Within r²SCAN+D4+SOC, In₂SbSe in P4/mmm is found to have a N(E) within ~0.2 eV of EF of 0.301 states/eV per atom and a mean Fermi velocity ⟨vF⟩ of 9.754 10⁵ m/s.
Within DFT-LDA, the Cu₈P(100) surface in I4/mmm (7.6 Å thick film) is found to have a N(E) within ~0.2 eV of EF of 0.241 states/eV per atom.